{"formula": "Al5CoTaTi", "sg": "P4/mmm, no. 123", "xc": "HSE06", "remark": "not the ground state", "mean atomic volume [Å^3/atom]": 16}
{"formula": "AgZnBaGe2", "sg": "I-4m2, no. 119", "xc": "r2SCAN+D3(BJ)", "mean atomic volume [Å^3/atom]": 22}